BEEF-vdW predicts that La6As2SbBiP2 (C2/m, no. 12) (remark: doubtful: it includes the strain energy of another functional's geometry) has an energy of mixing from La6As2SbBi3 and La6As2SbP3 in the C2/m structure of 39.93 meV/atom.